{"formula": "BaCuSb", "sg": "P63/mmc", "case": "conduction electrons", "xc": "HSE06 with spin–orbit coupling", "Seebeck coefficient at 600 K (doping 1e+18 per cm³) [μV/K]": 10, "Seebeck coefficient at 600 K (doping 1e+19 per cm³) [μV/K]": -20, "Seebeck coefficient at 600 K (doping 1e+20 per cm³) [μV/K]": -157, "Seebeck coefficient at 600 K (doping 1e+21 per cm³) [μV/K]": -97}
{"formula": "In2GeTe4", "sg": "I-4", "case": "positive charge carriers (holes)", "xc": "r2SCAN with spin–orbit coupling", "remark": "The undoped crystal's own electrons and holes change the coefficient by 10 μV/K or more up to 10¹⁸ per cm³ at 600 K and up to 10¹⁹ at 900 K, and the second set's often at heavier doping and lower temperature too. Those values, of which some even have their sign reversed, hang on the gap, and on giving electrons and holes the same relaxation time. r2SCAN usually makes a gap too narrow. HSE06 gives these bands a gap of 0.99 eV", "Seebeck coefficient at 600 K (doping 1e+18 per cm³) [μV/K]": 613, "Seebeck coefficient at 600 K (doping 1e+19 per cm³) [μV/K]": 496, "Seebeck coefficient at 600 K (doping 1e+20 per cm³) [μV/K]": 300, "Seebeck coefficient at 600 K (doping 1e+21 per cm³) [μV/K]": 110}
{"formula": "GaNbF6", "sg": "R-3", "case": "conduction electrons", "xc": "r2SCAN with spin–orbit coupling", "remark": "The electrons are so heavy that they may hop rather than move in bands, which the calculation assumes", "Seebeck coefficient at 600 K (doping 1e+18 per cm³) [μV/K]": -842, "Seebeck coefficient at 600 K (doping 1e+19 per cm³) [μV/K]": -643, "Seebeck coefficient at 600 K (doping 1e+20 per cm³) [μV/K]": -445, "Seebeck coefficient at 600 K (doping 1e+21 per cm³) [μV/K]": -246}
{"formula": "BiGa2S4", "sg": "P4/nnc", "case": "conduction electrons", "xc": "r2SCAN with spin–orbit coupling", "Seebeck coefficient at 600 K (doping 1e+18 per cm³) [μV/K]": -700, "Seebeck coefficient at 600 K (doping 1e+19 per cm³) [μV/K]": -502, "Seebeck coefficient at 600 K (doping 1e+20 per cm³) [μV/K]": -302, "Seebeck coefficient at 600 K (doping 1e+21 per cm³) [μV/K]": -92}